DFT (PBEsol) gives the Sb(Cr) defect (site 2 of 2) in AuCr₄GeC₂ (P6̄m2, No. 187) (1 in 16) (remark: doubtful) a density of states within about 0.4 eV of the Fermi energy of 0.903 states/eV per atom, a spin polarisation in the vicinity of the Fermi level of 7.50 %, a total magnetic moment per cell of 3.755 μ_B and a max. atomic spin moment m_s of 0.838 μ_B.